When the band of the bend of OH bonded to La and Si (mixed with the antisymmetric Si-O stretch of O bonded to La and two Si; the highest in wavenumber of 3 such; one mode per cell) at the reacting site after the step La-O-H* + HfCl4 → La-O-HfCl3* + HCl (earlier: LaCp3 binds at O-H and loses Cp as CpH, then H2O replaces the grafted group's Cp with OH, releasing CpH (twice)) on α-cristobalite SiO2(101) slab bearing 4.9 single silanols (≡Si-OH) per square nanometer of surface (computational cell 1.6 nm² in area) is calculated with rev-vdW-DF2 (remark: not checked against measurements; the product may have lower forms), the IR intensity per cell from the dynamic dipole normal to the surface is 100 km/mol.